Computed values

r2SCAN+rVV10 gives BrITl₂ (space group #123) a hole eff. mass (ab plane) of 0.29 mₑ and an effective mass of holes in the c direction of 0.76 mₑ.

r²SCAN predicts that Ag₂AuCuF₆ (space group #2) has a hole mass 10° off [101] of 2.9 mₑ, a hole mass 6° off [1−1−1] of 8.0 mₑ and a hole mass 8° off [110] of 18 mₑ.

r²SCAN gives alpha-silver antimony disulfide (space group #15) a mh* along b of 1.2 mₑ, a mh* (4° from c*) of 1.3 mₑ and an effective mass of holes at 4° to the a-axis of 2.2 mₑ.

r2SCAN+U+rVV10 gives Br₈Co₂NaRb₃ (space group #164) a hole eff. mass (ab plane) of 10 mₑ and an effective mass of holes in the c direction of 30 mₑ.

r2SCAN+rVV10 gives Ac₂At₂Sn (space group #166) a hole eff. mass (ab plane) of 0.99 mₑ and an effective mass of holes in the c direction of 11 mₑ.

r2SCAN+U predicts that BFMn₂O₃ (space group #62) has a hole effective mass along the a axis of 1.3 mₑ and a mh* along b of 3.0 mₑ.

r²SCAN gives As₂Cs₂H₂O₇ (space group #15) a hole mass 6° off [10−1] of 4.0 mₑ, a mh* along b of 16 mₑ and a hole mass 15° off [101] of 36 mₑ.

r²SCAN gives IrMgO₆Ta (space group #102) a hole eff. mass (ab plane) of 4.7 mₑ and an effective mass of holes in the c direction of 18 mₑ.

r2SCAN+rVV10 predicts that BiCl3 (space group P-31m) has a hole eff. mass (ab plane) of 1.9 mₑ and an effective mass of holes in the c direction of 1.2 mₑ.

r2SCAN+rVV10 predicts that boron trisulfide (B₂S₃) (space group #14) has a mh* along b of 1.0 mₑ, an effective mass of holes at 2° to the a-axis of 1.4 mₑ and a mh* (2° from c*) of 44 mₑ.

r²SCAN predicts that Eu₂MgO₆W (space group #87) has a hole eff. mass (ab plane) of 33 mₑ and an effective mass of holes in the c direction of 38 mₑ.

r2SCAN+rVV10 gives Br₄Cl₂Cs₂Pu (space group #12) a hole effective mass along the a axis of 2.2 mₑ and a mh* along b of 6.5 mₑ.